DFT results

Formula  Symmetry  Case  Functional  Result
Al1 Ga2 In1 O6  Cm  neutral V_O defect (next to 2 Al, 1 Ga and 1 In), supercell of 30 atoms  PBEsol  average outward relaxation of the first-neighbor shell around the defect -0.020 Å; largest displacement of a host atom 0.316 Å
Ba1 Fe2 S4  I4/m  -  RPBE  density of states within about 0.2 eV of the Fermi energy 0.624 states/eV per atom